Calculations on a neutral yttrium interstitial (Y(i)) in Ge2Y2Te5 in P-3m1, No. 164 (36-site supercell, all Δμ = 0 relative to the elemental phases) with rev-vdW-DF2 (remark: doubtful) yield an E_f of -1.6 eV. Calculations on a neutral Te interstitial in W4Se7Te in P3m1 (36-atom cell, from the pure elements) with r2SCAN (remark: doubtful: it includes the strain energy of another functional's geometry) yield an E_f of 3.9 eV. Calculations on a neutral sulfur-on-selenium antisite (SSe) (next to 2 Sn and 1 Zr) in ZrSnS2Se2 in Pm, No. 6 (24-site supercell, all Δμ = 0 relative to the elemental phases) with LDA yield an E_f of -0.3 eV. Calculations on a neutral tellurium-on-bismuth antisite (TeBi) (site 1 of 2) in BiSbTe3 in Pmc21, No. 26 (40-site supercell, all Δμ = 0 relative to the elemental phases) with PBE+D3(BJ) yield an E_f of 1.1 eV. Calculations on a neutral interstitial fluorine atom (F(i)) in ordered Mg0.5Zn0.5O in R-3m, No. 166 (28-site supercell, all Δμ = 0 relative to the elemental phases) with PBE+D3(BJ) (remark: doubtful: it includes the strain energy of another functional's geometry) yield an E_f of 2.1 eV. Calculations on the neutral barium vacancy (VBa) in Ba2NbTiO6 in P4/mmm, No. 123 (30-site supercell, all Δμ = 0 relative to the elemental phases) with MACE-MPA-0 (machine-learned potential) yield an E_f of 2.9 eV. Calculations on the neutral indium vacancy (VIn) (site 1 of 2) in In2Ga3AlN6 in P3m1, No. 156 (36-site supercell, all Δμ = 0 relative to the elemental phases) with r2SCAN yield an E_f of 5.8 eV. With PBE, we obtain for the neutral carbon vacancy (VC) in ordered Ge0.5Si0.5C in P-4m2, No. 115 (32-site supercell, all Δμ = 0 relative to the elemental phases) an E_f of 3.7 eV. Calculations on a neutral nickel-on-aluminum antisite (NiAl) (next to 5 Al, 4 Ni and 4 Pt) in IrPtNiAl3 in P4mm, No. 99 (24-site supercell, all Δμ = 0 relative to the elemental phases) with PBEsol (remark: doubtful) yield an E_f of 1.0 eV. With revTPSS, we obtain for a neutral cobalt-on-silicon antisite (CoSi) (10-fold site) in CoNiSi4 in R-3m, No. 166 (24-site supercell, all Δμ = 0 relative to the elemental phases) (remark: doubtful: it includes the strain energy of another functional's geometry) an E_f of 1.5 eV. With SCAN, we obtain for a neutral interstitial lithium atom (Li(i)) in low quartz (SiO2) (27-atom cell, O-rich growth conditions) (remark: doubtful: it includes the strain energy of another functional's geometry) an E_f of 1.6 eV. With PET-OMat-S (machine-learned potential), we obtain for the neutral nitrogen vacancy (VN) in wurtzite BN (48-atom cell, B-rich growth conditions) an E_f of 2.8 eV. Calculations on a neutral sulfur interstitial (S(i)) in InPS4 in I-4, No. 82 (30-site supercell, all Δμ = 0 relative to the elemental phases) with PBEsol+D3(BJ) (remark: doubtful: it includes the strain energy of another functional's geometry) yield an E_f of 0.2 eV. With SevenNet-0+D3(BJ) (machine-learned potential), we obtain for a neutral tellurium-on-bismuth antisite (TeBi) (site 2 of 3) in a sheet of Bi3SbSe2Te4 (20-site supercell, all Δμ = 0 relative to the elemental phases) an E_f of 1.0 eV. Calculations on the neutral germanium vacancy (VGe) in GeSb2Se4 in R-3m, No. 166 (28-site supercell, all Δμ = 0 relative to the elemental phases) with PET-OMat-S (machine-learned potential) yield an E_f of 0.5 eV. With PET-OMAD-S (machine-learned potential), we obtain for the neutral carbon vacancy (VC) (site 3 of 3) in Al8C3Si3 in P1, No. 1 (28-site supercell, all Δμ = 0 relative to the elemental phases) an E_f of 1.1 eV. With PBEsol, we obtain for the neutral bromine vacancy (VBr) in KSn2AsBr2 in P-6m2, No. 187 (24-site supercell, all Δμ = 0 relative to the elemental phases) (remark: doubtful) an E_f of 2.3 eV. Calculations on a neutral lithium-on-indium antisite (LiIn) in chalcopyrite LiInTe2 in I-42d, No. 122 (32-site supercell, all Δμ = 0 relative to the elemental phases) with LDA (remark: doubtful: it includes the strain energy of another functional's geometry) yield an E_f of 1.4 eV. With revPBE+D3(BJ), we obtain for a neutral N vacancy (next to 2 Al and 2 In) in In2AlN3 in Cmc21 (24-atom cell, from the pure elements) (remark: doubtful: it includes the strain energy of another functional's geometry) an E_f of 3.5 eV. Calculations on a neutral H interstitial in BaMn2Sb2 in I4/mmm (25-atom cell, from the pure elements) with LDA (remark: doubtful: it includes the strain energy of another functional's geometry) yield an E_f of -0.1 eV. Calculations on a neutral Ir vacancy in IrO2 in P42/mnm (under +0.75% of biaxial strain in the (001) plane, 24-atom cell, O-rich) with PBEsol yield an E_f of 0.4 eV. Calculations on a neutral N interstitial in chalcopyrite BeSiN2 in I-42d (32-atom cell, from the pure elements) with r2SCAN yield an E_f of 6.0 eV. Calculations on a neutral As vacancy in half-Heusler TiCoAs in F-43m (24-atom cell, from the pure elements) with PW91 yield an E_f of 5.2 eV. With optB88-vdW, we obtain for a neutral interstitial copper atom (Cu(i)) in WMoSeTe3 in P3m1, No. 156 (24-site supercell, all Δμ = 0 relative to the elemental phases) an E_f of 1.5 eV.